DFT results

## C (Fd-3m), complex formed by a substitutional sulfur impurity and a substitutional sulfur impurity, charge +1, spin 1/2, about C2h symmetry, nucleus: C with 4 C at 1.52 to 1.56 Å, 2.91 Å from the atom with the most spin, mean of 4 alike
hybrid DFT (HSE06) results
¹³C isotropic hyperfine parameter a_iso: 11.1 MHz
b(¹³C) (where A∥ = a + 2b): 0.48 MHz
spin density integrated over the atom's Voronoi cell: 0.003 electrons
Ns↑ − Ns↓ in the atom's PAW sphere: 0.001 electrons
local p-channel spin population (PAW-sphere projection): 0.001 electrons

## 4H-SiC (P63mc), Ti on Si's site next to interstitial O, 4H polytype, charge -1, spin 1/2, on the quasi-cubic site of Si, about Cs symmetry, nucleus: C with 4 Si at 1.86 to 1.90 Å, 4.68 Å from the atom with the most spin, mean of 2 alike
r2SCAN on HSE06 geometries results
remark: this charge is never the stable one; sensitive to the k-mesh; in a test radical the isotropic part was over 25% off the all-electron value
¹³C isotropic hyperfine parameter a_iso: 23.9 MHz
b(¹³C) (where A∥ = a + 2b): 0.87 MHz